Computed values

Crystal; Space group; System; Method; Result
Cu₃BO₃; R32; -; DFT (r2SCAN); ΔHf -1.03 eV per atom
CdMgK₂Br₆; Pmn2₁; -; G0W0 from r2SCAN; calculated difference between the direct and fundamental G0W0 band gaps without excitonic effects 0.03 eV
GaZnNiMn₃; Immm; -; DFT (r2SCAN); "mass density 7.26 g/cm³; energy relative to competing phases 26 meV/atom; crystal binding energy relative to isolated atoms 3.31 eV per atom; density of states at the Fermi energy 0.36 per eV per atom"
Nb₃MnS₆; P6₃22; -; r2SCAN+rVV10; ΔHf -1.34 eV per atom
CdCaF₄; P4/mmm; -; hybrid DFT (HSE06); calculated direct band gap 6.60 eV
Mn₂NaO₄; R-3m; -; DFT (r2SCAN); ΔHf -2.00 eV per atom
Ca2Pd4GeSb; Pmn21; -; DFT (r2SCAN); V/N 19.8 Å^3/atom
CsSe; Immm; -; DFT (r2SCAN); "mass density 3.60 g/cm³; energy relative to competing phases -36 meV/atom; crystal binding energy relative to isolated atoms 2.75 eV per atom"
BeCu₄Se₄; P-42m; -; DFT (r2SCAN); V/N 17.9 Å^3/atom
OsRe₃N; P6₃mc; -; r2SCAN, from the elastic constants; "polycrystalline longitudinal sound velocity 6.01 km/s; transverse elastic wave velocity vt of the polycrystalline material 3.42 km/s; Debye characteristic temperature from elastic data 487 K"
AlSiSe; R-3m; -; r2SCAN+rVV10; V/N 23.4 Å^3/atom
VLiP₂O₇; P2₁; -; r2SCAN+U; "maximum local moment m_max 1.55 μ_B; magnetization 0.18 T; energetic preference for ferromagnetism over the lowest-lying alternative ordering 1 meV per magnetic atom"
AlCuCoHf; P3m1; -; DFT (r2SCAN); ΔHf -0.45 eV per atom
MnCoCuF₆; Pc; -; r2SCAN+U; mass density 4.49 g/cm³
Ni₄TaTi; P4/mmm; -; DFT (r2SCAN); "mass density 10.21 g/cm³; energy relative to competing phases 56 meV/atom; crystal binding energy relative to isolated atoms 5.56 eV per atom; density of states at the Fermi energy 0.41 per eV per atom"
Li3Mn2BeP3; Cm; transition: Curie; r2SCAN+rVV10 fit to orders, Monte Carlo; TC from Jij fitted to energies of spin configurations 577 K